First-principles data

A sheet of Ge4NH4I was studied in revPBE (remark: doubtful), where its valence band maximum below the vacuum level equals 4.49 eV.
Within PBEsol+D3(BJ), a sheet of Bi2Se2Te (biaxial in-plane strain ε = +1.5%) is found to have a valence band maximum below the vacuum level of 5.90 eV.
A sheet of PbTe was studied in HSE06@PBE, where its valence band maximum below the vacuum level equals 4.47 eV.
Within PBE+rVV10L, a sheet of CdGeI6 (biaxial in-plane strain ε = -0.8%) is found to have a valence band maximum below the vacuum level of 5.99 eV.